DFT results

- Sr3B6O11F2 (P21), La on Sr's site, site 2a at 0.45 0.16 0.95: r2SCAN with HSE06 band edges ZPL for capture of a valence-band hole (initial charge state 0) 5.71 eV, reorganisation energy λ for hole capture by a centre of charge 0 2.30 eV, mean energy of the phonons coupled to hole capture by a centre of charge 0 91 meV, HR factor S, lower limit (h⁺ capture, charge state 0) 25.4, classical hole capture barrier (q = 0) 1.26 eV, luminescence peak if a centre of charge 0 captures a hole radiatively 3.41 eV
- aluminum tetraoxycarbide (No. 36), C antisite on the O site, crystallographic site 4a located at 0, 0.2, 0.84: r2SCAN with HSE06 band edges zero-phonon line (ZPL) for electron capture at q = 0 2.83 eV, E_rel (e⁻ capture at q = 0) 3.05 eV, mean phonon energy of the q → q − 1 electron-capture transition with q = 0 46 meV, lower bound on the electron–phonon coupling strength (Huang–Rhys S) for electron capture at defect charge 0 66.4, classical NMP barrier (e⁻ capture, initial charge state 0) 0.00 eV
- palladium selenite (No. 11), H in an interstitial position: r2SCAN+rVV10 with HSE06 band edges zero-phonon line (ZPL) for electron capture at q = +1 1.69 eV, E_rel (e⁻ capture at q = +1) 0.67 eV, mean phonon energy of the q → q − 1 electron-capture transition with q = +1 42 meV, lower bound on the electron–phonon coupling strength (Huang–Rhys S) for electron capture at defect charge +1 16.0, classical NMP barrier (e⁻ capture, initial charge state +1) 0.39 eV, PL peak position for radiative electron capture by the +1 charge state 1.02 eV
- AlCaSiO₄F (No. 15), N dopant on an O site, 8f site at (0.1, 0.21, 0.61): r2SCAN with HSE06 band edges zero-phonon line (ZPL) for electron capture at q = 0 4.33 eV, E_rel (e⁻ capture at q = 0) 1.49 eV, mean phonon energy of the q → q − 1 electron-capture transition with q = 0 77 meV, lower bound on the electron–phonon coupling strength (Huang–Rhys S) for electron capture at defect charge 0 19.4, classical NMP barrier (e⁻ capture, initial charge state 0) 1.36 eV, PL peak position for radiative electron capture by the 0 charge state 2.85 eV